Computed values

We ran LDA+SOC on β-Sn (space group I41/amd) and found that its lowest zone-center optical phonon frequency (negative if imaginary) is 46.14 cm^-1.